Computed values

Formula  Symmetry  System  Theory  Remark  Highest phonon wavenumber at q = 0 (without LO–TO splitting) [cm-1]
C₂₁H₁₂OS₂  P2/c  -  r²SCAN+D3(BJ)  without LO-TO splitting  3213
Sc₄AgHg₂In  R3̄m  -  PET-OMat-S (machine-learned potential)  without LO-TO splitting  189
Sr₂BiI  R3̄m  -  PET-OMat-S (machine-learned potential)  without LO-TO splitting  124
C6H2B2Cl2O4  P-1  at 2 GPa  rVV10  without LO-TO splitting  3194
C₄H₁₂Br₄FeP  F4̄3m  -1% isotropic strain within the (001) plane  r²SCAN+D3(BJ)  without LO-TO splitting  3138
K₃TeO₃F₃  R3  -  SevenNet-l3i5 (machine-learned potential)  without LO-TO splitting  742
Nb2WGe2  P4/mbm  -  PET-OMat-S (machine-learned potential)  without LO-TO splitting  285
RuAs₄  C222₁  -  SevenNet-l3i5 (machine-learned potential)  without LO-TO splitting  269
VNi₇  Fm3̄m  -  PET-OMat-S (machine-learned potential)  without LO-TO splitting  297
InAlNSb  P21/m  -  PET-OMat-S (machine-learned potential)  without LO-TO splitting  655
Ta₄MoFe₃  I4/mmm  -  MACE-MPA-0 (machine-learned potential)  without LO-TO splitting  256
Cu₇Sb  Fm3̄m  -  SevenNet-0 (machine-learned potential)  without LO-TO splitting  222